Task: estimate the r2SCAN meta-GGA result for orthorhombic Tb3SbO7 (Cmcm, #63).
Answer: highest polar longitudinal frequency 757 cm-1